Simulation summary

C₈H₁₈N₂Te₄ (space group C2/m), at 1 GPa by HSE06+D3(BJ) => theoretical smallest direct gap 1.219 eV, hole mass (harmonic mean over directions) 2.467 m_e